Calculated properties

## Nb2VC2 (space group C2/c)
r²SCAN results
mass per unit volume: 7.04 g cm⁻³
energy relative to the most stable decomposition products: 59 meV/atom
E_coh: 7.14 eV/atom
Fermi-level density of states: 0.52 per eV per atom

## K2SeO3 (space group P-3, trigonal)
r²SCAN+rVV10 results
mass per unit volume: 3.09 g cm⁻³
energy relative to the most stable decomposition products: -87 meV/atom
E_coh: 3.83 eV/atom
experimental value: K2SeO3 (phase not stated): density = 2.851 g/cm³